Simulation summary

Task: estimate the r2SCAN meta-GGA result for the (001) surface of Ca2BiF (space group P4/nmm) (8.8 Å film).
Answer: computed minimum vertical band gap 0.995 eV

Task: estimate the HSE06 hybrid DFT result for V_Pd^{0} in BaPd2Ge (space group P63/mmc, #194) (32-atom host supercell, chemical potentials taken from the elemental phases) (remark: doubtful: it includes the strain energy of another functional's geometry).
Answer: defect formation enthalpy ΔH_f 1.22 eV